O-covered Mo(110) (0.50 ML, threefold sites, 2×1), surface Mo atom (bonded to 2 O and 10 Mo, and to Cl of the adsorbate; 1.1 Å below the adsorbate-free surface's top heavy atom; one of 2 alike) beside reacted TaCl5 (split into Cl4Ta (on Mo and O) and Cl (on Mo)), surface coverage 0.89 nm⁻² by r²SCAN ΔSCF on r²SCAN+rVV10 geometries (remark: its lab check passed, but had no case like this; other products may be lower) => core-level Mo 3d5/2 binding energy (from the Fermi level, calibrated to one measured line) 228.28 eV, core-level Mo 3d5/2 binding-energy shift (relative to the substrate's own line) 0.39 eV, initial-state part of the Mo 3d5/2 shift (relative to the substrate's own line) 0.45 eV, final-state (screening) part of the Mo 3d5/2 shift (relative to the substrate's own line) -0.06 eV